First-principles data

amorphous-phase InGaZnO4, O atom (bonded to 2 In and 1 Ga; 2.95 Å from the defect) at interstitial H (charge -1; as a hydroxyl; nearest metals Ga at 2.4 Å, Zn at 2.7 Å, In at 2.7 Å, Ga at 2.9 Å and Ga at 3.0 Å)
functional: LAK on r2SCAN geometries
remark: such values missed their lab check; a learned potential made the glass; metals trap two of the electrons, and in HSE06 such forms are almost never as stable as charge +1; includes a lasting rearrangement of the glass
quadrupole coupling C_Q of ¹⁷O: 4.45 MHz